Compound; Symmetry; System; Functional; Remark; Result
PtNiGeSi; Pmn21; +1.6% biaxial strain in the (100) plane; PBE; -; "D(E) averaged from about 0.2 eV below to about 0.2 eV above E_F 0.318 states/eV per atom; ΔE vs. the undeformed cell 4.205 meV atom⁻¹; mean in-plane normal stress in the tension-positive convention 2.849 GPa"
MgHf2O5; No. 63; at 5 GPa; BLYP; doubtful; direction-averaged hole mass m_h (harmonic mean) 1.028 mₑ